DFT results

Within GAM, the (100) facet of BaPtSi3 in #107 (6.6 Å thick) is found to have a D(E) averaged from about 0.2 eV below to about 0.2 eV above E_F of 0.513 states/eV per atom. A film with its surfaces parallel to the (001) planes of HfTi2Sb (ca. 8 Å thick, in the ordered crystal's own setting, outermost Ti sites occupied by Nb) was studied in PBEsol, where its D(E) averaged from about 0.2 eV below to about 0.2 eV above E_F equals 1.039 states/eV per atom. The (11-20) facet of Zr2Pd3NiAl2 in #156 (6.3 Å thick) was studied in SOGGA, where its D(E) averaged from about 0.2 eV below to about 0.2 eV above E_F equals 0.891 states/eV per atom. The (100) facet of YRuSi in #129 (14.6 Å thick) was studied in r2SCAN+SOC, where its D(E) averaged from about 0.2 eV below to about 0.2 eV above E_F equals 0.722 states/eV per atom. Within r2SCAN, the (10-10) facet of Sr2Au3Al6 in #189 (13.7 Å thick) (remark: doubtful) is found to have a D(E) averaged from about 0.2 eV below to about 0.2 eV above E_F of 0.439 states/eV per atom. Within HISS, the (100) facet of HfTi2Ga2 in #127 (3.6 Å thick) is found to have a D(E) averaged from about 0.2 eV below to about 0.2 eV above E_F of 0.720 states/eV per atom. The (100) facet of Ca3Mg2Al7 in #12 (4.6 Å thick) was studied in r2SCAN (remark: doubtful), where its D(E) averaged from about 0.2 eV below to about 0.2 eV above E_F equals 0.477 states/eV per atom. Within vdW-DF-C09, the (11-20) facet of AgCuZn2 in #166 (4.1 Å thick) (remark: doubtful) is found to have a D(E) averaged from about 0.2 eV below to about 0.2 eV above E_F of 0.350 states/eV per atom. Within PBEsol, the (100) surface of IrF4 in Fdd2 (11.7 Å film) is found to have a D(E) averaged from about 0.2 eV below to about 0.2 eV above E_F of 0.424 states/eV per atom and a spin polarisation near the Fermi level of -91.87 %. Within r2SCAN, the (11-20) facet of Ru2CoCu in #187 (7.8 Å thick) is found to have a D(E) averaged from about 0.2 eV below to about 0.2 eV above E_F of 1.057 states/eV per atom, a spin polarisation near the Fermi level of -0.16 % and a maximum local spin moment of 2.041 μ_B. Within r2SCAN, a film with its surfaces parallel to the (11-20) planes of AgZnGa (around 9 angstroms thick, outermost silver swapped out for copper) (remark: doubtful) is found to have a D(E) averaged from about 0.2 eV below to about 0.2 eV above E_F of 0.285 states/eV per atom. Within r2SCAN+D3(BJ), the (101) facet of AgSn in #87 (8.9 Å thick) is found to have a D(E) averaged from about 0.2 eV below to about 0.2 eV above E_F of 0.365 states/eV per atom. LaPt3Sb in #107 was studied in r2SCAN, where its D(E) averaged from about 0.2 eV below to about 0.2 eV above E_F equals 0.502 states/eV per atom. The (001) facet of SrMg4Ag2 in #136 (6.8 Å thick) was studied in vdW-DF-C09 (remark: doubtful), where its D(E) averaged from about 0.2 eV below to about 0.2 eV above E_F equals 0.502 states/eV per atom. The (010) facet of Mg2GaGe in #11 (4.0 Å thick) was studied in PBEsol, where its D(E) averaged from about 0.2 eV below to about 0.2 eV above E_F equals 0.199 states/eV per atom. Within HSE06, the (100) surface of FePt4Ni4 in I4/mmm (7.8 Å film) (remark: doubtful: the cells may be in different spin or electronic states, so their differences needn't come from the stated change) is found to have a D(E) averaged from about 0.2 eV below to about 0.2 eV above E_F of 0.230 states/eV per atom, a spin polarisation near the Fermi level of -24.18 % and a maximum local spin moment of 3.540 μ_B. The (001) facet of PtAu5Cu6 in #71 (17.7 Å thick) was studied in r2SCAN, where its D(E) averaged from about 0.2 eV below to about 0.2 eV above E_F equals 0.267 states/eV per atom. Within rMS-RPBEl, BaZn2Al in #160 is found to have a D(E) averaged from about 0.2 eV below to about 0.2 eV above E_F of 0.713 states/eV per atom and a mean magnitude of the group velocity on the Fermi surface of 3.955 10⁵ m/s. Within r2SCAN, Mo2PtPd6 in #12 is found to have a D(E) averaged from about 0.2 eV below to about 0.2 eV above E_F of 0.892 states/eV per atom. Within HSE06, a film with its surfaces parallel to the (010) planes of InPd4Sb3 (around 11 Å in thickness, indices relative to the ordered structure's axes) (remark: doubtful: the cells may differ in a second way, such as a distortion that only some of them made, so their differences needn't come from the stated change) is found to have a D(E) averaged from about 0.2 eV below to about 0.2 eV above E_F of 0.514 states/eV per atom. Within LDA, the (110) facet of ScNi5Al4 in #123 (8.2 Å thick) is found to have a D(E) averaged from about 0.2 eV below to about 0.2 eV above E_F of 0.565 states/eV per atom. The (100) surface of Pt5NiGeSi2 in I-4m2 (5.8 Å film) was studied in PBEsol (remark: doubtful: the cell's symmetry or starting geometry may have kept it from a lower structure), where its D(E) averaged from about 0.2 eV below to about 0.2 eV above E_F equals 0.400 states/eV per atom. Within LDA, the (110) facet of Mn3Co5Ni2 in #123 (6.9 Å thick) (remark: not the ground state) is found to have a D(E) averaged from about 0.2 eV below to about 0.2 eV above E_F of 1.547 states/eV per atom, a spin polarisation near the Fermi level of -25.15 % and a maximum local spin moment of 3.793 μ_B. Within HISS, Pd2PtSn2 in #36 is found to have a D(E) averaged from about 0.2 eV below to about 0.2 eV above E_F of 0.259 states/eV per atom. Within BEEF-vdW, the (10-10) facet of MgCuP in #189 (21.7 Å thick) (remark: doubtful) is found to have a D(E) averaged from about 0.2 eV below to about 0.2 eV above E_F of 0.099 states/eV per atom. The (110) facet of FeRh5Ga4 in #123 (6.3 Å thick) was studied in AM05, where its D(E) averaged from about 0.2 eV below to about 0.2 eV above E_F equals 0.573 states/eV per atom, its spin polarisation near the Fermi level equals -16.34 % and its maximum local spin moment equals 3.312 μ_B. Within r2SCAN, WPt2 in #63 is found to have a D(E) averaged from about 0.2 eV below to about 0.2 eV above E_F of 0.408 states/eV per atom. Within MS-PBEl, the (110) facet of MgNbPt2 in #123 (10.1 Å thick) is found to have a D(E) averaged from about 0.2 eV below to about 0.2 eV above E_F of 0.613 states/eV per atom. Within r2SCAN, the (100) surface of BaAg2Sn2 in I4/mmm (9.6 Å film) is found to have a D(E) averaged from about 0.2 eV below to about 0.2 eV above E_F of 0.411 states/eV per atom. Within r2SCAN, the (10-10) facet of SrPd2Al in #166 (10.0 Å thick) (remark: doubtful) is found to have a D(E) averaged from about 0.2 eV below to about 0.2 eV above E_F of 0.466 states/eV per atom. L12 YbAl3 was studied in PBEsol, where its D(E) averaged from about 0.2 eV below to about 0.2 eV above E_F equals 0.669 states/eV per atom and its mean magnitude of the group velocity on the Fermi surface equals 3.679 10⁵ m/s. The (0001) facet of Pd3Au3Ag in #176 (11.7 Å thick) was studied in HSE06, where its D(E) averaged from about 0.2 eV below to about 0.2 eV above E_F equals 0.322 states/eV per atom.